{"formula": "Y2PtNiC", "sg": "P4/mmm", "xc": "PBEsol", "lattice constant a [Å]": 4.904, "lattice constant c [Å]": 3.581}
{"formula": "cubic NpTe", "sg": "Pm-3m", "case": "P_Te, 1 in 16", "xc": "PBEsol", "lattice constant a [Å]": 3.674, "mean distance from the doped site to its 8 nearest neighbours [Å]": 3.023, "change in volume per atom [%]": -1.662}
{"formula": "monoclinic MgAuBiTe3", "sg": "P2_1/m", "xc": "SevenNet-0 (machine-learned potential)", "shear modulus (Hill average) [GPa]": 11.17, "Young's modulus (Hill average) [GPa]": 29.28, "Poisson's ratio (Hill average)": 0.311, "longitudinal speed of sound in a polycrystal [km/s]": 2.358, "transverse speed of sound in a polycrystal [km/s]": 1.236, "elastic Debye temperature [K]": 131.3}
{"formula": "tetragonal U2PtC2", "sg": "I4/mmm", "case": "neutral B_i, 25-atom cell, from the pure elements", "xc": "PBEsol", "formation energy [eV]": 1.39}
{"formula": "monoclinic GaI2", "sg": "C2", "case": "(100) surface, 8.2 Å film", "xc": "HSE12s", "calculated band gap [eV]": 3.49}
{"formula": "V2Pd3", "sg": "I4/mmm", "case": "(110) surface, 5.7 Å film", "xc": "PBEsol", "density of states within about 0.2 eV of the Fermi level [states/eV per atom]": 1.170}
{"formula": "MgPt7Ge2Bi2", "sg": "Fmmm", "case": "Al substituting for Ge, 1 in 4", "xc": "SG4", "remark": "doubtful: it includes the strain energy of another functional's geometry", "substitution energy [eV]": 0.10}
{"formula": "orthorhombic AlSn4", "sg": "Ccce", "case": "(001) surface, 9.9 Å film", "xc": "PBEsol", "surface energy [J/m2]": 0.53}